[r2SCAN meta-GGA] InGaZnO4 in the amorphous phase, H atom (neighbours Ga at 1.61 Å (which has 4 O), In at 1.98 Å (5 O); nearest O at 2.45 and 2.50 Å) at an O vacancy holding one H (charge -1; as H on metal; the missing O was bonded to 2 In, 1 Ga and 1 Zn; nearest metals In at 2.1 Å, Ga at 2.1 Å, Zn at 2.2 Å, In at 2.3 Å and Zn at 3.3 Å) (remark: such values missed their lab check, which had only other elements; a learned potential made the glass; it may ionize in a larger cell; metals trap two of the electrons, and in HSE06 such forms are almost never as stable as charge +1): nuclear quadrupole coupling constant C_Q of ²H = 0.062 MHz, EFG tensor asymmetry = 0.52
[HSE06 on r²SCAN geometries] amorphous 2:1:1 indium-gallium-zinc oxide, H atom (of a hydroxyl; nearest O at 1.007 and 1.68 Å; its O has Ga at 1.87 Å (which has 4 O), In at 2.15 Å (4 O)) at an O vacancy holding two H (charge +2; as one H on metal and a hydroxyl; the missing O was bonded to 1 In, 1 Ga and 2 Zn; nearest metals In at 1.8 Å, Zn at 2.0 Å, Zn at 2.2 Å, Ga at 2.4 Å and Zn at 3.6 Å) (remark: such values missed their lab check, which had only other elements; a learned potential made the glass): nuclear quadrupole coupling constant C_Q of ²H = 0.177 MHz, EFG tensor asymmetry = 0.13
[HSE06 on r²SCAN geometries] amorphous In-Zn mixed oxide with a molar In-to-Zn ratio of 2:1, H atom (neighbours In at 1.82 Å (which has 4 O), In at 2.10 Å (6 O); nearest O at 2.42 and 2.65 Å) at interstitial H (charge -1; as H on metal; nearest metals In at 1.8 Å, In at 2.1 Å, In at 2.7 Å, Zn at 3.1 Å and Zn at 3.4 Å) (remark: such values missed their lab check, which had only other elements; a learned potential made the glass; usually not the lowest form at this charge): nuclear quadrupole coupling constant C_Q of ²H = 0.041 MHz, EFG tensor asymmetry = 0.66